When the reaction CH3O3S* + H2 → MeSO3H + H* at a full inhibitor layer of methanesulfonic acid (bound by MeSO3H + OH* → CH3SO3* + H2O; 3.6 per nm²) on a-Al2O3 with a surface OH coverage of 7.2 per nm² (slab cell with a surface area of 1.11 nm²) is calculated with HSE06-D3(BJ)//r²SCAN+rVV10 (remark: r2SCAN+rVV10 missed its lab check on layers' densities and losses; a lower path may exist; one patch of a glass that a learned potential made; the reference surface relaxed to a lower form; the slab has a lower form), the activation barrier (from the adsorbed state) is 2.18 eV and the transition-state energy (relative to the separated reactants) is 2.08 eV.
When the etch step (*Si)2(*SiH)SiH + H2O(g) + NH3(g) → (*Si)2(*SiH)Si(OH) + H2(g) + NH3(g) (H2O replacing H, with NH3 as the proton's relay) on Si(100)-(2×1):H with one H on each dimer atom (A = 1.18 nm² per surface cell) is calculated with ωB97M-V//r²SCAN+rVV10 with a CCSD(T) cluster correction (remark: not checked against measurements), the co-adsorption energy of both molecules before reaction (negative if bound) is -0.67 eV, the reaction energy (from the separated reactants to the separated products) is -0.52 eV, the reaction energy (from the separated reactants to the adsorbed products, before desorption) is -0.98 eV and the desorption energy of both gaseous products is 0.46 eV.
We ran HSE06 on r²SCAN geometries on an O atom (bonded to 1 In, 1 Ga and 2 Zn; 3.58 Å from the defect) at interstitial H (charge -1; as a hydroxyl; nearest metals Zn at 2.4 Å, Zn at 2.4 Å, Ga at 3.1 Å, In at 3.4 Å and Ga at 3.4 Å) in amorphous 1:1:4 indium-gallium-zinc oxide (remark: such values missed their lab check; a learned potential made the glass; metals trap two of the electrons, and in HSE06 such forms are almost never as stable as charge +1) and found that its quadrupole coupling C_Q of ¹⁷O is -2.72 MHz.
We ran rev-vdW-DF2 on Nb in place of one Mo atom 2.1 Å below the Mo(110) surface and found that its height of Nb above the clean surface's top atoms is -2.12 Å, its displacement of Nb from the lattice site is 0.00 Å, its distance from Nb to the nearest Mo is 2.68 Å, its Bader charge of Nb is 0.59 e and its largest displacement of a host atom is 0.04 Å.